With HSE06, we obtain for Sc substituting for Zr in Zr2Pd9Zn [P4/mmm] (1 in 4) a density of states within about 0.4 eV of the Fermi energy of 0.333 states/eV per atom.

Calculations on the AlCu4Y5(110) surface [P4/mmm] (9.7 Å film) with vdW-DF3-opt2 yield a density of states within about 0.2 eV of the Fermi energy of 0.861 states/eV per atom.

With r2SCAN, we obtain for In2SbSe [P4/mmm] a density of states within about 0.4 eV of the Fermi energy of 0.302 states/eV per atom.

Calculations on neutral antisite Ba on the Mg sublattice (Ba_Mg) in Ba3Mg2Zn [P4/mmm] (24-atom cell, from the pure elements) with PBEsol yield an energy of formation of 0.5 eV.